1. Cu₂AuZn₂(110) [I4/mmm], slab: large: r2SCAN adsorption energy of C by r2SCAN 3.36 eV, adsorption energy of CO by r2SCAN -0.75 eV, adsorption energy of C less that of CO by r2SCAN 4.11 eV
2. CaNi15Zn24 [P-1], (001) surface, slab: large: r2SCAN adsorption energy of C by r2SCAN 2.91 eV, adsorption energy of O by r2SCAN -0.72 eV, adsorption energy of C less that of O by r2SCAN 3.63 eV
3. ZnHfN₂(112̄0) [P3m1]: r2SCAN adsorption energy of C by r2SCAN 2.78 eV
4. Pr4Ni25 [R-3m], (0001) surface: r2SCAN adsorption energy of C by r2SCAN 1.99 eV, adsorption energy of O by r2SCAN -0.14 eV, adsorption energy of C less that of O by r2SCAN 2.13 eV